Calculated properties

PBEsol + Landauer transport run on the (20-21)[1-210] symmetric tilt grain boundary in hcp Hf (remark: the same calculation in r2SCAN missed its lab check) finished: resistance–area product (RA) = 1.84 fΩ m², mean electron reflectivity = 49.1 %, specific Landauer conductance (per unit area) = 0.2666 ×10¹⁵ S/m²
PBEsol + Landauer transport run on (336̄2) twin interface of WC (WC structure) (remark: the same calculation in r2SCAN missed its lab check on pure metals' clean boundaries) finished: resistance–area product (RA) = 11.2 fΩ m², mean electron reflectivity = 77.4 %, specific Landauer conductance (per unit area) = 0.06919 ×10¹⁵ S/m²
PBEsol with spin–orbit coupling + Landauer transport run on Σ97 (5 5 12)[1-10] symmetric tilt grain boundary in bcc Ta (remark: the same calculation in r2SCAN missed its lab check; may depend on the cell's size) finished: resistance–area product (RA) = 0.624 fΩ m², mean electron reflectivity = 52.5 %, specific Landauer conductance (per unit area) = 0.8410 ×10¹⁵ S/m²
LAK + Landauer transport run on bcc tungsten (001) junction containing 3.3 oxygen atoms per square nanometre at the interface, stacking from bottom to top, close-packed rows parallel (remark: the same calculation in r2SCAN missed its lab check on sharp joins of pure metals; an idealized interface) finished: resistance–area product (RA) = 0.589 fΩ m², mean electron reflectivity = 31.4 %, specific Landauer conductance (per unit area) = 0.5323 ×10¹⁵ S/m²
LDA + Landauer transport run on (437̄4) twin boundary of TaN with the WC structure (remark: the same calculation in r2SCAN missed its lab check on pure metals' clean boundaries; a lower structure may exist; sensitive to the cell, as the crystal has few channels; its magnetic state is unsure) finished: resistance–area product (RA) = 23.3 fΩ m², mean electron reflectivity = 50.7 %, specific Landauer conductance (per unit area) = 0.02171 ×10¹⁵ S/m²